compound; symmetry; case; functional; remark; result
amorphous In-Zn mixed oxide with a molar In-to-Zn ratio of 2:1; -; In atom (bonded to 5 O at 2.10 to 2.18 Å), quenched, defect-free, sample ID 4; r²SCAN; "such values missed their lab check, which had only other elements; a learned potential made the glass"; "C_Q(¹¹⁵In) -139 MHz; quadrupole asymmetry parameter η 0.29"
atomic H adsorbed on Mo(110) precovered with 1.1 PhMe per nm²; -; slab area 1.75 × 10⁻¹⁴ cm² per cell; rev-vdW-DF2; this method missed its lab check on clean surfaces; E_form (ref. H2(g)) -0.72 eV
MIM structure with a monoclinic HfO2(010) dielectric and TiN(001) electrodes; -; "N atom (bonded to 6 Ti at 2.08 to 2.20 Å; 3.0 Å from the defect's centre; 2.1 Å into the electrode from the electrode's outer plane) at an N vacancy (4.2 Å into the electrode from the electrode's outer plane) in a stack"; r²SCAN; "one small model of the interface; the stack has a lower, rebuilt form"; ground-state atoms-in-molecules (AIM) charge on N -1.85 e
otherwise hydrogen-terminated Si(110) surface; -; band of the symmetric B-H stretch of BH2 bonded to two Ge (one mode per cell) at the reacting site after the step B2H6(g) → BH3* + BH3(g) (at two bonded surface atoms (bare Ge and bare Ge)), computational cell 1.3 nm² in area; rev-vdW-DF2; the product may have lower forms; avg. bond length (stretching bonds) 1.201 Å
amorphous Ga-Zn mixed oxide with a molar Ga-to-Zn ratio of 2:1; -; Ga atom (bonded to 4 O at 1.81 to 1.90 Å) (the lower in coupling of 2 such), quenched, defect-free, sample ID 4; r²SCAN; "such values missed their lab check; a learned potential made the glass"; "gallium-71 quadrupolar coupling C_Q -15.3 MHz; quadrupole asymmetry parameter η 0.72"
amorphous oxide with a metal composition of In:Ga:Zn = 1:4:1; -; O atom (bonded to 1 In, 1 Ga and 1 Zn at 1.80 to 2.12 Å), quenched, defect-free, sample ID 3; HSE06 on r²SCAN geometries; "such values missed their lab check; a learned potential made the glass"; C_Q(¹⁷O) 5.63 MHz
rutile SnO2; -; W atom occupying a Sn lattice site, charge +1, spin 1/2, about D2h symmetry, nucleus: Sn with 6 O at 2.06 to 2.11 Å, 3.73 Å from the atom with the most spin, mean of 4 alike; r²SCAN on HSE06 geometries; sensitive to the k-mesh; N↑ − N↓ in the atom's Voronoi cell 0.005 electrons
amorphous In-Ga-Zn oxide (In:Ga:Zn = 2:1:1); -; "In atom (bonded to 6 O; 3.50 Å from the defect) at an O vacancy with one H 2.6 Å away (charge -1; as H on metal; the missing O was bonded to 2 In and 2 Zn; the metals nearest to the vacant site are Zn at 1.6 Å, In at 1.9 Å, In at 2.1 Å, Zn at 2.5 Å and Zn at 3.5 Å)"; r²SCAN; "not checked against measurements; a learned potential made the glass; metals trap two of the electrons, and in HSE06 such forms are almost never as stable as charge +1; without the cell's charged background, about 0.2 eV higher per unit of positive charge; with the core hole its sign may differ"; "initial-state In 1s core-level binding energy shift relative to the In average in the defect-free film -0.46 eV; initial-state In 1s core-level binding energy shift relative to the same atom in the defect-free structure -0.05 eV"
OH-terminated α-cristobalite SiO2(101) with 4.9 OH nm⁻² as single silanols; -; "reaction Si-O-H* + SiH3(NiPr2) → Si-O-SiH3* + HNiPr2 (next cycle's ligand exchange; following O-H* + SiCl4 → O-SiCl3* + HCl and then O-SiCl3* + H2O → O-SiCl2(OH)* + HCl and then O-SiCl2(OH)* + H2O → O-SiCl(OH)2* + HCl and then O-SiCl(OH)2* + H2O → O-Si(OH)3* + HCl; the grafted Si is bonded to one O of the surface), simulation box cross-sectional area: 1.63 nm2"; r²SCAN+rVV10; the saddle covers only part of the step; "TS bond length of the new H-N bond 1.04 Å; TS bond length of the new Si-O bond 2.43 Å; TS bond length of the new H-O bond 1.04 Å; transition-state O-H bond length, shorter of the two bonds broken 1.50 Å; transition-state O-H bond length, longer of the two bonds broken 1.71 Å; saddle-point distance R(Si···N) of the bond broken in the reaction 1.86 Å"
hydroxylated monoclinic ZrO2 (-111) facet with 4.5 μ-OH groups per nm²; -; "N atom (bonded to 2 C and Ta; one of 5 alike) of intact adsorbed Ta(NMe2)5, adsorbed at an areal density of 0.75/nm²"; r²SCAN+rVV10; "at best metastable, as a reacted form is lower; a bond of the surface opens"; "d_N-C 1.45 Å; d_N-Ta 2.06 Å; height above the topmost non-hydrogen atom of the adsorbate-free surface 3.2 Å"
the reaction C2H2* → CHC* + H* on Ni-terminated δ-Ni2Si(100) (axes b < a < c) precovered with 19.1 Si per nm²; -; 1.05 nm² cell; r²SCAN+rVV10//rev-vdW-DF2; "the same calculation in rev-vdW-DF2 missed its lab check on clean surfaces' barriers; the surface itself rearranges; only an estimate, as no saddle converged"; transition-state energy relative to that on the clean surface, both referenced to the gas phase 0.11 eV
F-transfer step from adsorbed Zn(C2H5)F to the Pt(111) surface, Zn(C2H5)F* → Zn(C2H5)* + F*; -; -; rev-vdW-DF2; this method missed its lab check; "intrinsic activation energy of the surface step, from the adsorbed reactant 0.33 eV; transition-state energy referenced to the vapor-phase reactant -0.82 eV"
hexagonal La2O3; P-3m1; Ti atom occupying a La lattice site, charge 0, spin 1/2, about Cs symmetry, nucleus: O with 1 Ti at 2.03 Å and 3 La at 2.45 to 2.51 Å, 2.03 Å from the atom with the most spin; DD-PBE0 on HSE06 geometries; -; "isotropic part of the ¹⁷O hyperfine tensor 1.61 MHz; ¹⁷O anisotropic HFCC A_aniso (A∥ = A_iso + 2A_aniso) -4.93 MHz; oxygen-17 quadrupole coupling constant (QCC) -0.88 MHz; N↑ − N↓ in the atom's Voronoi cell 0.035 electrons"
rutile GeO2; P4_2/mnm; interstitial Cu atom, under the most favourable growth conditions for the dopant, Δμ_Cu = 0 eV relative to the elemental phase; r²SCAN with HSE06 band edges; "a lower state may be missing; not checked against measurements"; "defect formation energy at the valence band maximum (q = +2) -0.85 eV; defect formation energy at the valence band maximum (q = +1) 1.60 eV; defect formation energy E^f for a mid-gap Fermi level 2.91 eV"
amorphous In-Ga-Zn oxide (In:Ga:Zn = 5:1:6); -; "O atom (bonded to 2 In, 1 Ga and 1 Zn; 3.94 Å from the defect) at an O vacancy with one H 2.7 Å away (charge -1; as H on metal; the missing O was bonded to 1 In and 3 Zn; the metals nearest to the vacant site are Zn at 1.6 Å, Zn at 1.8 Å, In at 2.0 Å, Zn at 2.2 Å and Zn at 3.1 Å)"; r²SCAN; "such values missed their lab check; a learned potential made the glass; it may ionize in a larger cell; metals trap two of the electrons, and in HSE06 such forms are almost never as stable as charge +1"; "C_Q(¹⁷O) 3.33 MHz; quadrupole asymmetry parameter η 0.56"
c-In2O3; -; Ru atom occupying an In lattice site, In sublattice position coordinated by 6 O atoms, mean separation 2.18 Å, total spin magnetization 3 μB (charge state +2), 2 μB (charge state +1); DD-r²SCAN; -; "ΔQ in the one-dimensional configuration coordinate diagram (+2/+1) 1.50 amu^½ Å; largest shift in atomic position between the relaxed +2 and +1 charge states 0.10 Å"
polar orthorhombic (Pca21) Hf0.5Zr0.5O2 with Y on 6.25% of the cation sites and Cl on 3.12% of the anion sites; -; stress-free, one quasi-random Hf15Zr15Y2O62Cl2 cell, single domain, axis 1 the long one and 3 along the polarization as counted from fluorite; r²SCAN+rVV10; not checked against measurements; "elastic modulus C44 86 GPa; elastic modulus C55 89 GPa; elastic modulus C66 121 GPa"
HfO2; Pca2_1; defect pair of a Ta atom occupying a Hf lattice site and a Sc atom occupying a Hf lattice site, charge -1, spin 1/2, about C1 symmetry, nucleus: Hf with 7 O at 2.04 to 2.25 Å, 3.51 Å from the atom with the most spin; PBEsol on HSE06 geometries; "hardly checked against measurements for such a metal; the electron may be partly the host's own; the isotropic part lacks core polarization"; "¹⁷⁷Hf isotropic hyperfine parameter a_iso 8.00 MHz; ¹⁷⁷Hf dipolar HFC A_dip (A∥ = A_iso + 2A_dip) -0.27 MHz"
amorphous oxide with a metal composition of In:Ga:Zn = 2:3:1; -; "O atom (bonded to 3 In; 1.49 Å from the defect) at interstitial H (charge +1; as a hydroxyl; nearest metals Ga at 2.3 Å, In at 2.6 Å, In at 2.7 Å, In at 2.9 Å and In at 2.9 Å)"; r²SCAN; "not checked against measurements; a learned potential made the glass; without the cell's charged background, about 0.2 eV higher per unit of positive charge; with the core hole its sign may differ"; "initial-state O 1s core-level binding energy shift relative to the O average in the defect-free film 0.09 eV; initial-state O 1s core-level binding energy shift relative to the same atom in the defect-free structure 0.00 eV"
bare 4H-SiC(11-20); -; "surface Si atom (bonded to 3 C, and to C of the adsorbate; 0.1 Å above the adsorbate-free surface's top heavy atom) beside reacted SiMe3(NMe2) (split into C4H12NSi (on C and Si) and CH3 (on Si)), adsorbed at an areal density of 0.93/nm²"; HSE06 ΔSCF on r²SCAN+rVV10 geometries; "its lab check passed, but had no case like this; other products may be lower"; "Si 2p3/2 BE (vs. E_vac of the adsorbate-free surface, one-point calibration to experiment) 105.41 eV; Si 2p3/2 binding energy shift relative to the substrate peak -0.16 eV"
bare Al(111); -; ordered monolayer of the phosphonic acid C11H25O3P (R-PO(OH)2 → RPO3H* + ½ H2, R = undecyl); BEEF-vdW on rev-vdW-DF2 geometries; this kind of calculation missed its lab check; surface density that minimises the energy per adsorbed molecule (3.63, 4.15 and 4.84 compared) 3.63 molecules/nm²
ZrN; Fm-3m; one-dimensional strain normal to (100), laterally clamped; r²SCAN; -; "min. phonon freq. (6% tensile strain, small-supercell q-points, excl. Γ acoustic modes, imaginary if < 0) 2.58 THz; min. phonon freq. (9% tensile strain, small-supercell q-points, excl. Γ acoustic modes, imaginary if < 0) 1.50 THz"
amorphous In-Ga-Zn oxide (In:Ga:Zn = 1:3:2); -; "H atom (neighbours Ga at 1.67 Å (which has 4 O), In at 2.12 Å (4 O); nearest O at 2.55 and 2.66 Å) at an O vacancy holding one H (charge 0; as H on metal; the missing O was bonded to 1 In and 2 Ga; nearest metals Ga at 1.7 Å, In at 2.2 Å, Ga at 2.8 Å, Ga at 2.8 Å and Ga at 3.3 Å)"; LAK on r²SCAN geometries; "not checked against measurements; a learned potential made the glass; this form is never the stable one in HSE06"; "¹H a_iso 7.8 MHz; smallest-magnitude principal value of the ¹H hyperfine tensor 5.7 MHz; principal value of A(¹H) with the second-largest magnitude 5.9 MHz; ¹H A-tensor principal value (largest by absolute value) 11.7 MHz"
reaction Hf(NH2)Cp2* → Hf(NH2)(Cp)* + (Cp)* on Hf/N-terminated HfN(100); -; -; rev-vdW-DF2; this method missed its lab check; intrinsic activation energy of the surface step, from the adsorbed reactant 0.07 eV